Task: estimate the r2SCAN result for Cu2HgSiS2Se2 [Fmm2].
Answer: ΔEf -0.43 eV per atom

Q: What does PET-OMat-S (machine-learned potential) give for ordered NiGa0.25Al0.75 [P4/mmm]?
A: The elastic stiffness coefficient c44 is 108.8 GPa, the Poisson's ratio (Hill) is 0.316, the longitudinal wave velocity of the polycrystalline aggregate is 6.063 km/s, the shear sound speed (polycrystalline) is 3.144 km/s and the Debye temperature (elastic) is 456.5 K.

Task: estimate the WC result for GeSi2 [P-3m1] (+0.5% biaxial strain in the (0001) plane).
Answer: E_strain 0.636 meV per atom and half-trace of the in-plane stress tensor (compression negative) 0.999 GPa

Task: estimate the r2SCAN result for GaAgGeO4 [I-4] (on the lattice of AgAlGeO4).
Answer: nearest-neighbor distance averaged over all atoms 1.844 Å and Ga-site bond length averaged over the 4 nearest neighbours 1.829 Å

Q: What does SevenNet-l3i5 (machine-learned potential) give for SnTi2Sr3O9 [P-3m1] (-2.4% uniaxial strain along [11-20])?
A: The V/N is 12.7 Å^3/atom.

Task: estimate the PBEsol result for alpha-SnS [Pnma] (-3.6% biaxial strain in the (010) plane, other dimensions held) (remark: doubtful: it relaxed to a cell whose proportions differ from the given one's by over 8%).
Answer: E_strain 20.06 meV per atom and half-trace of the in-plane stress tensor (compression negative) -4.051 GPa

Q: What does PET-MAD-S 1.6 (machine-learned potential) give for GaAgZr2 [P4/mmm] (remark: without LO-TO splitting)?
A: The highest Γ-point phonon frequency is 209 1/cm.

Q: What does PBEsol give for NbTaAu5AgS8 [P-4m2]?
A: The bulk elastic modulus is 40 GPa.

Task: estimate the WC result for PtFe2 [Cmmm].
Answer: total magnetic moment per atom 1.94 μB/atom

Q: What does PET-MAD-S 1.6 (machine-learned potential) give for Pd2Cl5F3 [Cm]?
A: The shear sound speed (polycrystalline) is 2.023 km/s and the Debye temperature (elastic) is 250.8 K.

Q: What does Stillinger-Weber (force field) give for ordered Hg0.75Zn0.25Se0.25Te0.75 [Pmm2] (+1.6% biaxial strain in the (001) plane)?
A: The E_strain is 2.826 meV per atom and the half-trace of the in-plane stress tensor (compression negative) is 0.906 GPa.

Task: estimate the EV93 result for InCa2PN4 [Pmn21].
Answer: CBM effective mass 0.30 m0